DFT results

With r2SCAN+D3(BJ), we obtain for MoReS3Te (P3m1) (at 6 GPa) a density of states within about 0.2 eV of the Fermi energy of 0.347 states/eV per atom.
With r²SCAN, we obtain for VTa2ZrSi2 (Cm) a density of states within about 0.2 eV of the Fermi energy of 0.689 states/eV per atom and a directionally averaged resistivity–mean free path product of 13.08 10⁻¹⁶ Ω m².
With HSE06, we obtain for GaMoB4 (Immm) a density of states within about 0.2 eV of the Fermi energy of 0.304 states/eV per atom.
With HSE06, we obtain for YPdAl5 (P4/mmm) (on the lattice of YNiAl5) a density of states within about 0.2 eV of the Fermi energy of 0.246 states/eV per atom.
With PBEsol, we obtain for AuAl (P-6m2) a density of states within about 0.2 eV of the Fermi energy of 0.291 states/eV per atom, an average electron speed at the Fermi level of 11.37 10⁵ m/s, an elastic modulus C11 of 98.70 GPa, an elastic modulus C12 of 112.8 GPa, an elastic modulus C13 of 99.24 GPa and an elastic modulus C33 of 224.2 GPa.
Calculations on Zr4PdAu (P4/mmm) with r²SCAN yield a density of states within about 0.2 eV of the Fermi energy of 0.542 states/eV per atom.
With PBEsol, we obtain for MoVN (P4/nmm) (on the lattice of TaMoN) a density of states within about 0.2 eV of the Fermi energy of 0.821 states/eV per atom, a direction-averaged Drude plasma frequency of 4.010 eV, an intraband plasma frequency ω_p (E ∥ ab) of 4.412 eV, a directionally averaged resistivity–mean free path product of 10.52 10⁻¹⁶ Ω m² and an in-plane ρλ product of 8.878 10⁻¹⁶ Ω m².
With r²SCAN, we obtain for SnAg5 (R32) (on the lattice of Pd5Sn) a density of states within about 0.2 eV of the Fermi energy of 0.234 states/eV per atom, a direction-averaged Drude plasma frequency of 6.481 eV, an intraband plasma frequency ω_p (E ∥ ab) of 6.542 eV, a c-axis unscreened plasma energy of 6.359 eV, a directionally averaged resistivity–mean free path product of 12.77 10⁻¹⁶ Ω m² and an in-plane ρλ product of 12.01 10⁻¹⁶ Ω m².